First-principles data

| formula | symmetry | case | method | remark | surface energy [J/m²] |
|---|---|---|---|---|---|
| perovskite TbRhO$_{3}$ | - | (011) surface plane | r2SCAN+U | may be polar | 2.1 |
| Zr$_{5}$CdPb$_{3}$ | #193 | (10-10) surface plane | DFT (r2SCAN) | - | 1.2 |
| Ir2Si3 | R-3c | (11-26) surface | DFT (r2SCAN) | - | 1.2 |
| Ag2CuTaTe4 | P-42m | (100) surface | r2SCAN+rVV10 | may be polar | 0.5 |
| BaMn$_{2}$Ge$_{2}$ | #139 | (103) surface plane | DFT (r2SCAN) | - | 0.8 |
| Ti$_{2}$Ni | #139 | (001) surface plane, non-spin-polarized | DFT (r2SCAN) | - | 2.3 |
| YAl | #221 | (221) surface plane | DFT (r2SCAN) | perhaps lowered by a distortion | 1.3 |
| RhZn$_{7}$ | #225 | (331) surface plane | DFT (r2SCAN) | - | 1.1 |